First-principles data

* Zr3Al in Pm-3m: OFR2 ΔHf -0.30 eV atom⁻¹
* Tl4CdI6 in P4/mnc, at the r2SCAN+rVV10 geometry: LC-ωPBE calculated minimum direct band gap 6.76 eV; vs experiment: band gap = 2.8 eV (direct)
* CsCl-type CsBr in Pm-3m: B3LYP (remark: of the electrons alone, at long wavelengths) index of refraction 1.64, Δn 0.000; vs experiment: refractive index = 1.66 (typical value)
* CrOCl in Pmmn: revTPSS (remark: it relaxed far from the starting structure; in its own antiferromagnetic order) net magnetization 0.00 Bohr magnetons per atom